Compound & Symmetry & Case & Method & Remark & Result \\
\hline
CaAg7BeAl7Te16 & P2 & - & HSEsol & - & calculated band gap 1.8 eV \\
TiHg2 & P63/mmc & - & DFT (r2SCAN) & - & volume 21 Å³ per atom \\
BiMg2VO6 & Cmcm & - & r2SCAN+rVV10 & - & net moment 0.0 μB per atom \\
MoTa$_{2}$Te$_{6}$ & C2/m & - & r2SCAN+D4 & - & barrier to sliding 1.99 meV/Å²; barrier to sliding, at the harder gap if there are two 1.99 meV/Å² \\
La2EuO2 & I4/mmm & - & DFT (r2SCAN) & - & volume 31 Å³ per atom \\
Ta$_{4}$TiAlLa$_{4}$TlO$_{20}$(001) surface & P$\bar{1}$ & - & DFT (r2SCAN) & may be polar & surface energy 0.5 J/m² \\
Mg4Ag11Be & No. 38 & - & DFT (r2SCAN) & - & net moment 0.0 μB per atom \\
TaSeBr & Pmn21 & - & vdW-DF-cx & - & energy of formation -0.8 eV per atom \\
Cs13NaMgGe16 & P21/c & (102) surface & DFT (r2SCAN) & - & ionization potential 2.0 eV \\
Bi$_{2}$PbO$_{4}$ & R$\bar{3}$m & - & optB86b-vdW & - & energy of formation -1.2 eV per atom \\
Y7CdGa16 & Amm2 & - & DFT (r2SCAN) & - & volume 21 Å³ per atom \\
ordered Mg$_{3}$As$_{1.5}$P$_{0.5}$ & Ia$\bar{3}$ & - & hybrid DFT (HSE06) & - & calculated band gap 2.0 eV \\
BaCdHfTe4 & Ama2 & - & r2SCAN+rVV10 & - & net moment 0.0 μB per atom \\
SiBAsO$_{6}$(100) surface & P2$_{1}$ & against: CdTe & HSE06, as a correction to r2SCAN+rVV10 & - & ionisation energy by HSE06 11.07 eV; electron affinity by HSE06 4.31 eV \\
Pb2Ti3O8 & C2/m & (100) surface & the study of adsorption in HSE06 (starting from r2SCAN+rVV10's structures) & - & adsorption energy of CO by HSE06 -0.06 eV \\
Al$_{18}$Zn$_{7}$Mo$_{9}$MgGe(100) surface & P1 & - & the study of adsorption in HSE06+D4 (starting from r2SCAN's structures) & on one of two sides that nearly tie & adsorption energy of H by HSE06+D4 -0.63 eV; adsorption energy of H less that of N by HSE06+D4 0.90 eV \\
W4BeB4 & C2/m & - & DFT (r2SCAN) & - & energy of formation -0.4 eV per atom \\
SbB$_{3}$O$_{6}$ & R32 & - & hybrid DFT (HSE06) & - & net moment 0.0 μB per atom \\
TaHf$_{2}$Si$_{2}$ & P4/mbm & - & DFT (PBEsol) & - & shear modulus 120 GPa; Young's modulus 294 GPa \\
NbCuF$_{8}$ & P$\bar{1}$ & - & hybrid DFT (HSE06) & - & calculated band gap 3.8 eV \\
ordered PbZr$_{0.2}$Ti$_{0.8}$O$_{3}$ & Cmm2 & - & DFT (r2SCAN) & - & net moment 0.0 μB per atom \\
LiTl11Pa4F32 & Pm & - & PBE0 & - & volume 20 Å³ per atom \\
CaH$_{4}$P$_{2}$O$_{8}$ & P$\bar{1}$ & - & hybrid DFT (HSE06) & - & calculated least direct gap 7.84 eV \\
Nb$_{8}$Sr$_{3}$CsO$_{16}$ & Pm & - & DFT (r2SCAN) & - & shear modulus 62 GPa; Young's modulus 164 GPa \\